Simulation summary

CdSe(0001)–Er3Si5 interface
functional: r²SCAN
interface energy: -1.14 J/m²

Si(111)–HfN interface
functional: r²SCAN
interface energy: 1.30 J/m²

CdSe(000-1)–RhGe interface
functional: r²SCAN
interface energy: 1.27 J/m²

CdSe(0001)–ZrC interface
functional: r²SCAN
interface energy: -0.570 J/m²